Calculated properties

- TaMoRuCo$_4$Rh (Amm2, No. 38), +3% uniaxial deformation along [100]: HISS calculated electronic band gap 0.00 eV
- AlCu$_5$ (P2/m, No. 10): PBEsol calculated electronic band gap 0.00 eV
- epsilon1-tricopper germanide: BEEF-vdW optical reflectance for 589 nm light 56.12 %, index of refraction n for 589 nm light 3.221, imaginary part of the refractive index at 589 nm 3.397, index of refraction n for 193 nm light 1.361, imaginary part of the refractive index at 193 nm 2.084
- NbMoC$_2$ (P$\bar{6}$m2, No. 187): LDA N(E) within ~0.2 eV of E$_F$ 0.515 states/eV per atom, ⟨v$_F$⟩ 3.592 10⁵ m/s
- MgSc$_2$GeN$_4$ (I$\bar{4}$2m, No. 121), -1% uniaxial deformation along [100]: r2SCAN average volume per atom 13.2 Å³/atom
- HfZrCu$_2$Ga$_2$ (P$\bar{3}$m1, No. 164): MGGAC N(E) within ~0.4 eV of E$_F$ 0.599 states/eV per atom
- USbS (P4/nmm, No. 129): PBEsol E$_f$ -0.88 eV per atom
- Hf$_2$Sn$_3$S$_{10}$ (C2/m, No. 12): r2SCAN+D3(BJ) hole conductivity effective mass (directional harmonic mean) 0.802 m0